Computed values

formula & space group & system & functional & remark & result \\
\hline
4H-SiC & - & Pt substitutional on Si, lowest-energy configuration for each charge state & DFT-HSE06 & the spin is unsure; not checked against measurements & thermodynamic transition level ε(0/-1) relative to the valence band maximum at a hydrostatic volumetric strain of -1.5% 1.772 eV; thermodynamic transition level ε(0/-1) relative to the valence band maximum at a hydrostatic volumetric strain of +1.5% 1.730 eV; thermodynamic transition level ε(0/-1) relative to the valence band maximum under -2% biaxial strain in the (001) plane 1.768 eV; thermodynamic transition level ε(0/-1) relative to the valence band maximum under +2% biaxial strain in the (001) plane 1.612 eV; (0/-1) charge transition level above the VBM at -1% strain under uniaxial stress along [100], most favorable defect orientation 1.741 eV; (0/-1) charge transition level above the VBM at +1% strain under uniaxial stress along [100], most favorable defect orientation 1.742 eV \\
diamond cubic Si & Fd-3m & B on Si's site next to Ga on Si's site, in its lowest form at each charge & DFT-HSE06 & the spin is unsure & thermodynamic transition level ε(0/-1) relative to the valence band maximum at a hydrostatic volumetric strain of -1.5% 0.166 eV; thermodynamic transition level ε(0/-1) relative to the valence band maximum at a hydrostatic volumetric strain of +1.5% 0.277 eV; (0/-1) transition level above the valence band maximum under +2% biaxial (001) in-plane strain, for the lowest-energy orientation 0.151 eV; (0/-1) charge transition level above the VBM at -1% strain under uniaxial stress along [110], most favorable defect orientation 0.127 eV; (0/-1) charge transition level above the VBM at +1% strain under uniaxial stress along [110], most favorable defect orientation 0.199 eV \\
AlN & - & Zr substitutional on Al, lowest-energy configuration for each charge state & DFT-HSE06 & not checked against measurements & thermodynamic transition level ε(+1/0) relative to the valence band maximum at a hydrostatic volumetric strain of -1.5% 4.601 eV; thermodynamic transition level ε(+1/0) relative to the valence band maximum at a hydrostatic volumetric strain of +1.5% 4.557 eV; thermodynamic transition level ε(+1/0) relative to the valence band maximum under -2% biaxial strain in the (001) plane 4.861 eV; thermodynamic transition level ε(+1/0) relative to the valence band maximum under +2% biaxial strain in the (001) plane 4.315 eV; (+1/0) charge transition level above the VBM at -1% strain under uniaxial stress along [100], most favorable defect orientation 4.613 eV; (+1/0) charge transition level above the VBM at +1% strain under uniaxial stress along [100], most favorable defect orientation 4.507 eV \\
ZnGaInO$_4$ & P2/m, No. 10 & N interstitial defect, cation-ordered structure, lowest-energy configuration for each charge state & DFT-HSE06 & the supercell may bias an open shell's anisotropy; not checked against measurements & thermodynamic transition level ε(+2/0) relative to the valence band maximum at a hydrostatic volumetric strain of -1.5% 1.870 eV; thermodynamic transition level ε(+2/0) relative to the valence band maximum at a hydrostatic volumetric strain of +1.5% 1.959 eV; thermodynamic transition level ε(+2/0) relative to the valence band maximum under -2% biaxial strain in the (001) plane 1.999 eV; thermodynamic transition level ε(+2/0) relative to the valence band maximum under +2% biaxial strain in the (001) plane 1.872 eV; ε(+2/0) − E$_{VBM}$ under [100] uniaxial stress at -1% strain 1.890 eV; ε(+2/0) − E$_{VBM}$ under [100] uniaxial stress at +1% strain 1.940 eV \\
rutile GeO$_2$ & P4$_2$/mnm, No. 136 & N substitutional on O, lowest-energy configuration for each charge state & DFT-HSE06 & the supercell may bias an open shell's anisotropy; not checked against measurements & thermodynamic transition level ε(0/-1) relative to the valence band maximum at a hydrostatic volumetric strain of -1.5% 2.262 eV; thermodynamic transition level ε(0/-1) relative to the valence band maximum at a hydrostatic volumetric strain of +1.5% 2.222 eV; thermodynamic transition level ε(0/-1) relative to the valence band maximum under -2% biaxial strain in the (001) plane 2.286 eV; thermodynamic transition level ε(0/-1) relative to the valence band maximum under +2% biaxial strain in the (001) plane 2.183 eV; ε(0/-1) − E$_{VBM}$ under [100] uniaxial stress at -1% strain 2.256 eV; ε(0/-1) − E$_{VBM}$ under [100] uniaxial stress at +1% strain 2.242 eV \\
monoclinic HfO2 & P21/c & vacancy of Hf next to interstitial H, in its lowest form at each charge & DFT-HSE06 & not checked against measurements & thermodynamic transition level ε(-1/-3) relative to the valence band maximum at a hydrostatic volumetric strain of -1.5% 1.849 eV; thermodynamic transition level ε(-1/-3) relative to the valence band maximum at a hydrostatic volumetric strain of +1.5% 1.740 eV; thermodynamic transition level ε(-1/-3) relative to the valence band maximum under -2% biaxial strain in the (001) plane 1.968 eV; thermodynamic transition level ε(-1/-3) relative to the valence band maximum under +2% biaxial strain in the (001) plane 1.697 eV; ε(-1/-3) − E$_{VBM}$ under [100] uniaxial stress at +1% strain 1.747 eV \\
zinc-blende GaAs & F-43m & vacancy of Ga, in its lowest form at each charge & DFT-HSE06 & - & thermodynamic transition level ε(-1/-2) relative to the valence band maximum at a hydrostatic volumetric strain of -1.5% 0.485 eV; thermodynamic transition level ε(-1/-2) relative to the valence band maximum at a hydrostatic volumetric strain of +1.5% 0.504 eV; (-1/-2) transition level above the valence band maximum under +2% biaxial (001) in-plane strain, for the lowest-energy orientation 0.413 eV; (-1/-2) charge transition level above the VBM at -1% strain under uniaxial stress along [110], most favorable defect orientation 0.416 eV; (-1/-2) charge transition level above the VBM at +1% strain under uniaxial stress along [110], most favorable defect orientation 0.482 eV \\
HfZrO4 & Pc & F on O's site next to W on Hf's site, an ordered alloy, in its lowest form at each charge & DFT-HSE06 & the supercell may bias an open shell's anisotropy; not checked against measurements & thermodynamic transition level ε(0/-1) relative to the valence band maximum at a hydrostatic volumetric strain of -1.5% 4.793 eV; thermodynamic transition level ε(0/-1) relative to the valence band maximum at a hydrostatic volumetric strain of +1.5% 4.736 eV; thermodynamic transition level ε(0/-1) relative to the valence band maximum under -2% biaxial strain in the (001) plane 4.737 eV; thermodynamic transition level ε(0/-1) relative to the valence band maximum under +2% biaxial strain in the (001) plane 4.733 eV; ε(0/-1) − E$_{VBM}$ under [100] uniaxial stress at -1% strain 4.730 eV; ε(0/-1) − E$_{VBM}$ under [100] uniaxial stress at +1% strain 4.794 eV \\
GaN & - & Au interstitial defect, lowest-energy configuration for each charge state & DFT-HSE06 & not checked against measurements & thermodynamic transition level ε(+1/0) relative to the valence band maximum at a hydrostatic volumetric strain of -1.5% 3.206 eV; thermodynamic transition level ε(+1/0) relative to the valence band maximum under +2% biaxial strain in the (001) plane 2.901 eV; (+1/0) charge transition level above the VBM at -1% strain under uniaxial stress along [100], most favorable defect orientation 3.197 eV; (+1/0) charge transition level above the VBM at +1% strain under uniaxial stress along [100], most favorable defect orientation 3.100 eV \\
hexagonal La$_2$O$_3$ & - & O self-interstitial paired with an Al substitutional on La, lowest-energy configuration for each charge state & DFT-HSE06 & the pair may not be bound; the supercell may bias an open shell's anisotropy; not checked against measurements & thermodynamic transition level ε(+1/0) relative to the valence band maximum at a hydrostatic volumetric strain of -1.5% 1.007 eV; thermodynamic transition level ε(+1/0) relative to the valence band maximum at a hydrostatic volumetric strain of +1.5% 1.147 eV; thermodynamic transition level ε(+1/0) relative to the valence band maximum under -2% biaxial strain in the (001) plane 1.017 eV; (+1/0) charge transition level above the VBM at -1% strain under uniaxial stress along [100], most favorable defect orientation 1.042 eV; (+1/0) charge transition level above the VBM at +1% strain under uniaxial stress along [100], most favorable defect orientation 1.061 eV \\
C & Fd-3m & vanadium (V, which isn't a vacancy) on C's site, in its lowest form at each charge & DFT-HSE06 & - & thermodynamic transition level ε(+1/0) relative to the valence band maximum at a hydrostatic volumetric strain of -1.5% 1.415 eV; thermodynamic transition level ε(+1/0) relative to the valence band maximum at a hydrostatic volumetric strain of +1.5% 1.296 eV; (+1/0) transition level above the valence band maximum under -2% biaxial (001) in-plane strain, for the lowest-energy orientation 1.198 eV; (+1/0) transition level above the valence band maximum under +2% biaxial (001) in-plane strain, for the lowest-energy orientation 0.886 eV; (+1/0) charge transition level above the VBM at -1% strain under uniaxial stress along [110], most favorable defect orientation 1.391 eV; (+1/0) charge transition level above the VBM at +1% strain under uniaxial stress along [110], most favorable defect orientation 1.331 eV \\
corundum (Al$_2$O$_3$) & - & Ru interstitial defect, lowest-energy configuration for each charge state & DFT-HSE06 & the supercell may bias an open shell's anisotropy; not checked against measurements & thermodynamic transition level ε(+2/+1) relative to the valence band maximum at a hydrostatic volumetric strain of -1.5% 5.401 eV; thermodynamic transition level ε(+2/+1) relative to the valence band maximum at a hydrostatic volumetric strain of +1.5% 5.368 eV; thermodynamic transition level ε(+2/+1) relative to the valence band maximum under -2% biaxial strain in the (001) plane 5.407 eV; thermodynamic transition level ε(+2/+1) relative to the valence band maximum under +2% biaxial strain in the (001) plane 5.114 eV; (+2/+1) charge transition level above the VBM at -1% strain under uniaxial stress along [100], most favorable defect orientation 5.372 eV; (+2/+1) charge transition level above the VBM at +1% strain under uniaxial stress along [100], most favorable defect orientation 5.315 eV \\